DFT results

1. Li2Os2B in P63/mmc: r2SCAN meta-GGA G 23 GPa, modulus of elasticity 65 GPa
2. KBaMn2O5 in Immm: r2SCAN meta-GGA magnetization M 0.0 μB per atom